N diffusion along the coincidence interface of Mo(110) with bcc Ta(110), 9:8 surface cells in registry, relative rotation 19.5°, tantalum strained by 1.1% and 1.1%
functional: RPBE
remark: the same calculation in r2SCAN missed its lab check; an idealized interface; metastable, as the host can rebuild around the defect; the defect probably lies lower away from the interface; an atom of the conductor has entered the other material
segregation energy from its most stable site in bulk Mo (negative if bound): -1.91 eV